| Crystal | Space group | System | Theory | Remark | m_e* [m₀] | observed |
|---|---|---|---|---|---|---|
| CuC₂N₃ | Cmcm, #63 | - | PBEsol+D3(BJ) | - | 0.45 | - |
| C₅H₈F₄N₂O | C2/c, #15 | +0.75% biaxial strain in the (001) plane | r2SCAN+rVV10 | doubtful | 2.72 | - |
| PbZn₄S₃Se₂ | R3m, #160 | - | HLE17 | - | 1.22 | - |
| orthopyroxene MgGeO₃ | - | -0.75% biaxial strain in the (001) plane | r2SCAN+D3(BJ)-ATM | - | 0.39 | - |
| BAlN₂ | Pca2₁, #29 | -1.5% biaxial strain in the (001) plane | r²SCAN | - | 0.53 | - |
| PbSnS₂ | Amm2, #38 | +0.5% biaxial strain in the (001) plane | rSCAN | - | 0.22 | - |
| Sr₄MgSe₅ | I4/mmm, #139 | - | GGA-PBEsol | - | 0.39 | - |
| Pb3MoO6 | C2/m | - | GGA-PBEsol | - | 0.59 | - |
| CaAu₂GeS₂Se₂ | C2, #5 | +2.4% biaxial strain in the (100) plane, other dimensions held | HSE06+D3 | - | 0.32 | - |
| ordered PbS₀.₇₅Te₀.₂₅ | C2/m, #12 | +1.5% uniaxial strain along [100], other dimensions held | GGA-PBEsol | - | 0.13 | - |
| Rb₂InAsBr₆ | R3̄, #148 | - | SCAN | - | 0.11 | - |
| 15R-SiC | R3m, #160 | +1.6% uniaxial strain along [1-100], other dimensions held | GFN1-xTB (tight binding) | - | 0.56 | unstrained SiC (15R, R3m): electron mass 1 m_e |